* GeSi2N4 in Cc, -0.75% biaxial strain in the (001) plane: DFT-LDA effective mass of electrons 0.78 m_e
* CoV2 in Fm-3m: TPSS D(E) averaged from about 0.2 eV below to about 0.2 eV above E_F 1.726 states/eV per atom, mean Fermi velocity ⟨v_F⟩ 2.344 10⁵ m/s
* BaSnO3 in Imma, started as Pnma: DFT (PBEsol) total energy with respect to the Imma structure 0.13 meV atom⁻¹
* ordered Hf0.5Ti0.5O2 in Cm, +3% biaxial strain in the (010) plane: DFT (r2SCAN) length of lattice vector a 13.12 Å, lattice constant b 3.774 Å, c lattice constant 6.949 Å, ρ_calc 5.866 g cm⁻³, average distance from each atom to its closest neighbor 1.913 Å, shortest bond length from O to its first coordination sphere 1.749 Å; vs lab value: unstrained Hf0.5Ti0.5O2 (Pbcn): density = 7.21 g/cm³